Computed values

* ordered Mg0.25Zn0.75Se0.25S0.5Te0.25 (Amm2, No. 38): hybrid DFT (HSE06) (remark: doubtful: it includes the strain energy of another functional's geometry) MgZn3Se3Te–MgZn3S3Te mixing energy (Amm2 endmembers as reference) 10.58 meV per atom